At the r2SCAN+D3(BJ)-ATM level, the (001) surface plane of monoclinic Pt5PdCu6 [P2/m, No. 10] (film 19.5 angstroms in thickness) shows a surface energy of 1.83 J/m².
According to DFT (PBEsol), the (001) surface plane of orthorhombic AuCu3In [Imma, No. 74] (film 19.1 angstroms in thickness) has a surface energy of 1.35 J/m².
According to r2SCAN meta-GGA, the (010) surface of Co4Ni [Immm] (7.0 Å film) (remark: doubtful: it includes the strain energy of another functional's geometry) has a surface energy of 2.50 J/m².
At the r2SCAN+D3(BJ)+SOC level, the (10-10) surface plane of hexagonal Zn3S2Te [P6_3mc, No. 186] (film 6.8 angstroms in thickness) (remark: doubtful: it includes the strain energy of another functional's geometry) shows a surface energy of 0.74 J/m².
According to DFT (PBEsol), the (101) surface plane of tetragonal Ta5Rh4Pd [P4/mmm, No. 123] (film 11.2 angstroms in thickness) has a surface energy of 2.88 J/m².
According to DFT (PBEsol), the (100) surface plane of orthorhombic Nb5Fe [Cmmm, No. 65] (film 6.8 angstroms in thickness) has a surface energy of 2.45 J/m².
According to DFT (PBEsol), the (001) surface plane of monoclinic Ir2Co [C2/m, No. 12] (film 12.0 angstroms in thickness) has a surface energy of 3.16 J/m².
At the HSE06 hybrid DFT level, the (010) surface plane of orthorhombic Ra2AuO3 [Immm, No. 71] (film 8.9 angstroms in thickness) (remark: doubtful: it includes the strain energy of another functional's geometry) shows a surface energy of 0.23 J/m².
According to HSE03, the (010) surface of Hg2Zn3Se4Te [R3m] (4.2 Å film) (remark: doubtful: it includes the strain energy of another functional's geometry) has a surface energy of 0.16 J/m².
At the HSE06 hybrid DFT level, the (100) surface plane of tetragonal TaRuRhGa [I-4m2, No. 119] (film 6.2 angstroms in thickness) (remark: doubtful: it includes the strain energy of another functional's geometry) shows a surface energy of 2.72 J/m².
At the SevenNet-0 (machine-learned potential) level, the (110) surface plane of tetragonal RuRh3 [P4/mmm, No. 123] (film 5.7 angstroms in thickness) shows a surface energy of 2.12 J/m².
According to PET-MAD-S 1.6 (machine-learned potential), the (111) surface plane of cubic ordered W0.5Mo0.5 [Fd-3m, No. 227] (film 7.3 angstroms in thickness) has a surface energy of 3.78 J/m².
At the MACE-MPA-0 (machine-learned potential) level, the (10-10) surface plane of hexagonal W2Fe3Si [P6_3/mmc, No. 194] (film 4.1 angstroms in thickness) shows a surface energy of 3.14 J/m².
At the r2SCAN meta-GGA level, the (010) surface plane of monoclinic Sr2Ga2Al [C2/m, No. 12] (film 9.2 angstroms in thickness) shows a surface energy of 0.83 J/m².
According to r2SCAN+SOC, the (001) surface plane of orthorhombic LaPtGe2 [Cmcm, No. 63] (film 4.4 angstroms in thickness) (remark: doubtful: it includes the strain energy of another functional's geometry) has a surface energy of 1.10 J/m².
At the HSEsol+SOC level, the (010) surface plane of orthorhombic Ba2SrS3 [Immm, No. 71] (film 9.3 angstroms in thickness) (remark: doubtful: it includes the strain energy of another functional's geometry) shows a surface energy of 0.39 J/m².